DFT results

| formula | symmetry | case | functional | remark | result |
|---|---|---|---|---|---|
| TaNbRh2Pt2Zn2 | C222, orthorhombic | - | GGA-PBEsol | - | elastic Debye temperature 329.0 K |
| K2SnPbF6 | Pm, monoclinic | - | PET-MAD-S 1.6+D3(BJ) (machine-learned potential) | - | shear modulus (Hill average) 8.55 GPa; Young's modulus (Hill average) 22.11 GPa; highest zone-centre vibration of the computed cell 500.7 cm⁻¹; Poisson's ratio (Hill average) 0.293; longitudinal speed of sound in a polycrystal 2.586 km/s; transverse speed of sound in a polycrystal 1.400 km/s |
| Pd5GaP | P4/mmm, tetragonal | - | SevenNet-0 (machine-learned potential) | - | volume 15.2 Å³ per atom |
| InAl2N3 | P-3m1, trigonal | +1% uniaxial strain along [1-100] | GGA-PBEsol | - | volume 9.8 Å³ per atom |
| Pb2SSe | I41/amd, tetragonal | - | r²SCAN | - | lowest optical phonon at the zone centre (negative if imaginary) -29.36 cm⁻¹ |
| Ta2VCo | Immm | - | MACE-MPA-0 (machine-learned potential) | - | highest zone-centre vibration of the computed cell 194.2 cm⁻¹ |
| WGe2 | I4/mmm, tetragonal | - | RPA@r2SCAN | - | formation energy 0.06 eV per atom |
| Ba3HfZr2O9 | P-3m1, trigonal | +2.25% shear strain between [0001] and [11-20] | MACE-MPA-0 (machine-learned potential) | - | energy relative to the unstrained cell 2.311 meV/atom; shear stress 2.160 GPa |
| In2Ga2S3Te | Cm, monoclinic | - | HSE06+D3(BJ) | - | formation energy -0.64 eV per atom |
| BaLaZnIn3 | P3m1, trigonal | - | MACE-MPA-0 (machine-learned potential) | doubtful: the cell and its end members may not have kept one structure | energy of mixing from BaLaZn4 and BaLaIn4 in the P6/mmm structure -17.9 meV/atom |
| Hf3TaPd2Si4 | Cm | - | r²SCAN | - | volume 16.1 Å³ per atom |
| AgYAl4 | Immm, orthorhombic | - | GGA-PBEsol | - | longitudinal speed of sound in a polycrystal 5.068 km/s; transverse speed of sound in a polycrystal 2.706 km/s; elastic Debye temperature 337.7 K |
| SrZnC2O6 | R-3, rhombohedral | +0.75% biaxial strain in the (10-10) plane | SevenNet-l3i5+D3(BJ) (machine-learned potential) | - | energy relative to the unstrained cell 0.461 meV/atom; mean in-plane stress, positive in tension 0.832 GPa |
| CuHg2BS4 | I-4, tetragonal | - | HSE12s | - | theoretical smallest direct gap 1.422 eV; hole mass (harmonic mean over directions) 0.353 m_e |
| Mg2Zn3O5 | R3m | - | HSE | - | volume 11.9 Å³ per atom |
| CuAlTe2 | R3m, rhombohedral | +4.5% uniaxial strain along [1-100], other dimensions held | r²SCAN | - | density of states within about 0.2 eV of the Fermi level 0.073 states/eV per atom; energy relative to the unstrained cell 15.02 meV/atom; uniaxial stress, positive in tension 3.756 GPa |
| Ti4Zn | I4/mmm, tetragonal | +1.2% biaxial strain in the (100) plane | GGA-PBEsol | without LO-TO splitting | highest zone-center phonon 253 cm⁻¹ |
| LaCu2InO4 | P-3m1, trigonal | +3% biaxial strain in the (0001) plane | GGA-PBEsol | - | lowest optical phonon at the zone centre (negative if imaginary) 27.89 cm⁻¹ |
| Ba3Zn2P4 | C2/m, monoclinic | - | B3LYP | - | theoretical smallest direct gap 0.869 eV |
| MoRhCu4 | F-43m, cubic | - | r²SCAN | - | density of states within about 0.2 eV of the Fermi level 0.784 states/eV per atom; Drude plasma energy (mean over directions) 3.734 eV; resistivity times mean free path, ρλ (mean over directions) 11.03 10⁻¹⁶ Ω m² |
| PtAu4 | I4/m, tetragonal | -1.5% biaxial strain in the (100) plane | r²SCAN | without LO-TO splitting | highest zone-center phonon 139 cm⁻¹ |
| YLaNi4Ga2 | P-6m2, hexagonal | - | GGA-PBEsol | - | density of states within about 0.2 eV of the Fermi level 0.616 states/eV per atom; shear modulus (Hill average) 38.40 GPa; Young's modulus (Hill average) 101.5 GPa; elastic constant C11 191.8 GPa; elastic constant C12 86.63 GPa; elastic constant C13 56.89 GPa |
| Ba3CaBiTe2Br | Immm | - | GGA-PBEsol | - | bulk modulus 30 GPa |
| WSTe | R3m | +2% biaxial strain in the (0001) plane | rVV10 | without LO-TO splitting | highest zone-center phonon 370 cm⁻¹ |